Computed values

With r²SCAN+rVV10, we obtain for Fe_3/NH-TiN(111) (full NH layer on the next N sites) (remark: an idealized termination; this method missed its lab check; reactions weren't searched for, so a lower one may exist) an energy of the configuration with broken surface bonds relative to the lowest-energy intact one of -0.59 eV. With GGA-PBEsol, we obtain for Rh_6/θ-TaN(0001):NH (1 ML, on the next N sites) (remark: an idealized termination; the same calculation in r2SCAN+rVV10 missed its lab check; reactions weren't searched for, so a lower one may exist) an energy of the configuration with broken surface bonds relative to the lowest-energy intact one of -2.20 eV. With r²SCAN+rVV10, we obtain for Au_3 on Si(111) terminated with 1 ML CH3, counted as one CH3 per top Si atom (remark: this method missed its lab check; reactions weren't searched for, so a lower one may exist) an energy of the configuration with broken surface bonds relative to the lowest-energy intact one of -1.08 eV.